bare Ru(0001) slab, O atom (in CHO2; bonded to C, and to Ru of the surface) of reacted HCOOH (split into CHO2 (on Ru) and H (on Ru)), surface coverage 0.99 nm⁻² by RPBE ΔSCF on r2SCAN+rVV10 geometries (remark: not checked against measurements; other products may be lower) => O 1s BE shift (after adding the work function of the surface without adsorbates, reference: O attached to C in HCOOH vapor) -2.87 eV
amorphous Al2O3 with 7.2 OH/nm², reaction Mo(cht)(CO)3 → Mo(cht)(CO)2* + CO (Mo(cht)(CO)3 = tricarbonyl(cycloheptatriene)molybdenum) at a full inhibitor layer of (dimethylamino)trimethylsilane (bound by SiMe3(NMe2) + H* → SiC3H9* + C2H7N; 2.7 per nm²), less one molecule per cell,, 1.11 nm² periodic slab, gas held at 10 Pa by transition-state theory on optB88-vdW//r2SCAN+rVV10 (remark: not checked against measurements; an unconfirmed saddle; one patch of a glass that a learned potential made; the slab has a lower form; with estimated vibrations) => base-10 logarithm of the per-site net rate in s⁻¹ at 150 °C, assuming no competing reactions -8.2, base-10 logarithm of the per-site net rate in s⁻¹ at 250 °C, assuming no competing reactions -7.2, base-10 logarithm of the per-site net rate in s⁻¹ at 350 °C, assuming no competing reactions -6.5